With rVV10, we obtain for SiAsS (space group P-1) a shear modulus (VRH average) of 12.30 GPa, a Young's modulus (Voigt–Reuss–Hill average) of 31.72 GPa, a ν (Hill average) of 0.289 and a hole effective mass mh* harmonically averaged over directions of 1.395 m0. Calculations on WRu3Si4 (space group R3) with DFT-HSE06 yield a volume of 13.2 Å³/atom.